First-principles data

MoP (P6₃/mmc), from an initial WZ structure; DFT (PBE); formation energy from the elements -0.08 eV/atom
ordered Cd₀.₅Hg₀.₅Ni₂O₄ (F4̄3m); DFT (LDA); density of states N(E) averaged over approximately EF ± 0.4 eV 0.656 states/eV per atom; near-EF spin polarization 37.36 %; maximum atom-resolved spin moment 0.459 μB
ZnAl (Pm3̄m); DFT (LDA); density of states N(E) averaged over approximately EF ± 0.2 eV 0.380 states/eV per atom; mean magnitude of the group velocity on the Fermi surface 17.02 10⁵ m/s
LaLuAl₂O₆ (I4̄2m), at 3 gigapascals; DFT (PBE); lowest zone-center optical phonon frequency (negative if imaginary) -149.8 cm⁻¹
RuGe (Pm-3m), on the lattice of RuSi; RPBE; modulus of rigidity (Hill average) 116.7 GPa; modulus of elasticity (Hill average) 313.6 GPa; C11 564.1 GPa; C12 219.9 GPa; C44 89.54 GPa; Hill-averaged Poisson ratio 0.344
BaCu₂PAs (I4mm); DFT (PBE) (remark: doubtful: it includes the strain energy of another functional's geometry); formation energy from the elements -0.52 eV/atom
Ta₅W₃C₈ (R3̄m); DFT (PBEsol); density of states N(E) averaged over approximately EF ± 0.4 eV 0.364 states/eV per atom
ordered SnSe₀.₇₅S₁.₂₅ (Cm), +2.25% equibiaxial strain in (001), other strain components zero; PBE+D3(BJ); electron band mass 0.41 m_0
BaFe₂HfO₆ (R3), under biaxial strain of -1.2% in the (0001) plane; PET-OMat-S+D3(BJ) (machine-learned potential); elastic strain energy 3.572 meV/atom; average of the two in-plane principal stresses (tension taken as positive) -3.853 GPa
LaScAl₂O₆ (I4̄2m); DFT (PBEsol); harmonic mean of the directional hole effective masses 1.035 m_0
Mg₃Mn₂O₇ (Cmc2₁); PBE+U; formation energy from the elements -2.44 eV/atom
IrSb3 (Im-3), -1.6% uniaxial strain along [111]; DFT (r2SCAN); calculated Eg^dir 0.349 eV